{"formula": "monoclinic ZrO2", "sg": "P21/c", "case": "Cl on O's site next to a vacancy of O, charge 0, spin 1/2, on the O site with 3 Zr at a mean 2.09 Å and the O site with 3 Zr at a mean 2.09 Å, about C1 symmetry, nucleus: Zr with 7 O at 2.07 to 2.27 Å, 3.09 Å from the atom with the most spin", "xc": "DD-PBE0 on HSE06 geometries", "remark": "not checked against measurements", "⁹¹Zr quadrupole coupling constant C_Q [MHz]": -10.1}